Simulation summary

Q: What does HSE06 give for V_Si near the interface of SiO2 on the 4H polytype of SiC, (11-20) face (4H-SiC side of interface 1, depth 5.3 Å, site with 4 C neighbors) (remark: one site in one model; the defect moves or rebonds away from this site; this method missed its lab check)?
A: The optical charge-transition level from charge +2 to +1, relative to the 4H-SiC VBM is 1.64 eV, the lattice relaxation energy following the vertical +2 → +1 transition is 0.36 eV, the optical charge-transition level from charge +1 to +2, relative to the 4H-SiC VBM is 0.91 eV, the lattice relaxation energy following the vertical +1 → +2 transition is 0.37 eV and the configuration coordinate displacement ΔQ for the +2/+1 transition is 0.8 amu^½ Å.